BiSbS3 in R3m, no. 160 / vdW-DF-cx / cell volume per atom: 25 Å3/atom